First-principles data

MS2 run on Ba₃CaSe₄ in P4/mmm finished: calculated band gap = 2.16 eV